Computed values

Na$_2$ZnGeO$_4$ (I$\bar{4}$2m, #121) | r²SCAN | volumetric mass density 3.96 g cm⁻³ | atomization energy per atom 4.18 eV per atom